compound & space group & method & result \\
\hline
YNbRu₂ & P4/mmm & DFT-r2SCAN & mean Bader basin volume (Y) 14.2 Å³; mean Bader basin volume (Nb) 13.3 Å³; mean Bader basin volume (Ru) 21.5 Å³ \\
Y₃Ni₄P₄ & Immm & DFT-r2SCAN & mean Bader basin volume (Y) 14.1 Å³; mean Bader basin volume (Ni) 13.5 Å³; mean Bader basin volume (P) 18.4 Å³ \\
FeB₂ & P6₃/mmc & DFT-r2SCAN & mean Bader basin volume (Fe) 9.1 Å³; mean Bader basin volume (B) 6.8 Å³ \\
FeGeMoO₆ & P4₂nm & r²SCAN+U & mean Bader basin volume (Fe) 7.5 Å³; mean Bader basin volume (Ge) 6.1 Å³; mean Bader basin volume (Mo) 9.3 Å³; mean Bader basin volume (O) 11.6 Å³ \\